formula, space group, system, functional, remark, result
Ge3Pd4Si, No. 6, -, PBEsol, -, density of states N(E) averaged over approximately E_F ± 0.2 eV 0.283 states/eV per atom
O4TiV, No. 166, -, PBEsol, -, density of states N(E) averaged over approximately E_F ± 0.2 eV 0.525 states/eV per atom; spin polarization P close to the Fermi level 100 %; largest local spin magnetic moment μ_spin 1.035 μ_B
CMoSiW, No. 156, -, rSCAN, -, density of states N(E) averaged over approximately E_F ± 0.2 eV 0.315 states/eV per atom; average v_F 4.624 10⁵ m/s
In4PO4I, C2/m, -, PBEsol, -, density of states N(E) averaged over approximately E_F ± 0.2 eV 0.315 states/eV per atom
Co2GeNi2Sn, No. 156, at a pressure of 5 GPa, PBEsol, -, density of states N(E) averaged over approximately E_F ± 0.2 eV 0.857 states/eV per atom
Co2Fe2Ni3, No. 107, -, PBE, -, density of states N(E) averaged over approximately E_F ± 0.2 eV 1.000 states/eV per atom; spin polarization P close to the Fermi level -63.16 %; largest local spin magnetic moment μ_spin 2.554 μ_B
TiGeSi, C2/c, -, r²SCAN, -, density of states N(E) averaged over approximately E_F ± 0.2 eV 0.341 states/eV per atom
AsGaInN, No. 160, at a pressure of 1 GPa, rVV10, -, density of states N(E) averaged over approximately E_F ± 0.2 eV 0.243 states/eV per atom
rock-salt zirconium nitride, No. 225, "+2.4% (001) biaxial strain, out-of-plane dimension fixed", PBEsol, -, density of states N(E) averaged over approximately E_F ± 0.2 eV 0.344 states/eV per atom; average v_F 9.804 10⁵ m/s; ΔE vs. the undeformed cell 27.28 meV per atom; mean biaxial stress (tension positive) 14.34 GPa
Cu2MgO4V, No. 187, -1.5% isotropic strain within the (0001) plane, AM05+U, doubtful, density of states N(E) averaged over approximately E_F ± 0.2 eV 0.109 states/eV per atom
BCTiW, No. 160, -, PBEsol, -, density of states N(E) averaged over approximately E_F ± 0.2 eV 0.372 states/eV per atom; average v_F 4.502 10⁵ m/s
FeI2, -, sheet, r²SCAN, -, density of states N(E) averaged over approximately E_F ± 0.2 eV 0.959 states/eV per atom; spin polarization P close to the Fermi level -100 %; mean 2D Young's modulus 55.68 N/m; largest local spin magnetic moment μ_spin 3.519 μ_B
O6ReW, No. 123, -, LDA, -, density of states N(E) averaged over approximately E_F ± 0.2 eV 0.168 states/eV per atom
NbO6Zr2, No. 71, -, PBEsol, -, density of states N(E) averaged over approximately E_F ± 0.2 eV 0.648 states/eV per atom
HfReS3Se, No. 156, "[1-100], [0001] shear strain component = +4.5%", LDA, -, density of states N(E) averaged over approximately E_F ± 0.2 eV 0.466 states/eV per atom
HfSe2SnTe2, -, "2D sheet, in-plane ε_xx = ε_yy = -1%", PBE, -, density of states N(E) averaged over approximately E_F ± 0.2 eV 0.243 states/eV per atom; ΔE vs. the undeformed cell 1.861 meV per atom; average in-plane stress (tensile positive) -0.669 N/m
IrRhCu6, P-6m2, -, LDA, -, density of states N(E) averaged over approximately E_F ± 0.2 eV 0.903 states/eV per atom
CoCuInNi, No. 216, -, PBE, -, density of states N(E) averaged over approximately E_F ± 0.2 eV 1.399 states/eV per atom; average v_F 2.141 10⁵ m/s; spin polarization P close to the Fermi level -66.79 %; largest local spin magnetic moment μ_spin 1.046 μ_B
Fe2NiPt, No. 47, -1.6% isotropic strain within the (010) plane, WC, -, density of states N(E) averaged over approximately E_F ± 0.2 eV 0.644 states/eV per atom; average v_F 3.966 10⁵ m/s; spin polarization P close to the Fermi level -28.96 %; largest local spin magnetic moment μ_spin 2.620 μ_B
C2Ge2Si3Sn, No. 6, +0.8% isotropic strain within the (010) plane, PBE, -, density of states N(E) averaged over approximately E_F ± 0.2 eV 0.057 states/eV per atom
Ni2Si2Y, No. 139, at a pressure of 6 GPa, PBE, -, density of states N(E) averaged over approximately E_F ± 0.2 eV 0.593 states/eV per atom
TiTaC2, P4/mmm, -1% uniaxial strain along [100], WC, -, density of states N(E) averaged over approximately E_F ± 0.2 eV 0.294 states/eV per atom; average v_F 6.869 10⁵ m/s
Ir2Cu, I4/mcm, -, PBEsol, -, density of states N(E) averaged over approximately E_F ± 0.2 eV 1.417 states/eV per atom
TiFeCoPt, P4mm, -, PBE, -, density of states N(E) averaged over approximately E_F ± 0.2 eV 0.919 states/eV per atom; average v_F 2.112 10⁵ m/s; spin polarization P close to the Fermi level -69.11 %; largest local spin magnetic moment μ_spin 2.218 μ_B